Simulation summary

formula	system	theory	remark	adsorption energy E_ads (negative = bound) [eV]	adsorption energy relative to that on the clean surface (positive = destabilized) [eV]
Ni(Me-amd)2 adsorbed on Ni/Si-terminated NiSi(111) precovered with 7.8 Ni per nm²	1.54 nm² cell, Me-amd: N,N'-dimethylacetamidinate	rev-vdW-DF2	this method missed its lab check on clean surfaces; the surface itself rearranges	-4.75	0.12